Simulation summary

Within HISS, a near-interfacial O vacancy in the HfO2/InP(001) heterostructure (In-terminated substrate) (0.3 Å into the amorphous HfO2 from interface 1, the upper cation-terminated (001) face of InP against HfO2, at a site bonded to 1 Hf + 2 In) (remark: one site in one model; includes a wider rearrangement of the stack; not converged with the cell's size; a lower structure may be missing; the same calculation in HSE06 missed its lab check) is found to have a +2/0 trap level above the InP valence band edge of 1.54 eV.